Simulation summary

crystal  symmetry  case  functional  magnetization M [μB per atom]  lab value
Ni8AuCoSn2  P3m1, No. 156  -  PBEsol  0.20  -
CrPt6Tl  P4/mmm, No. 123  -  revTPSS  0.31  -
MnFePtNi  Pmmm, No. 47  -  MS2  0.00  -
MnCoNi2  C2/m, No. 12  -  PBEsol  1.30  -
VTi4S6Se4  P3m1, No. 156  on the lattice of VSn4S6Se4  r2SCAN+rVV10  0.07  -
MnCo2Al  Fm-3m, No. 225  -1.5% biaxial strain in the (001) plane  TASK  1.24  unstrained MnCo2Al (Fm-3m): saturation moment per atom 1 μB
NaMnAsO4  I-4, No. 82  spins parallel  PBEsol+SOC  0.71  -
cesium hexafluorocobaltate(IV) (Cs2CoF6)  Fm-3m, No. 225  -  SCAN  0.56  -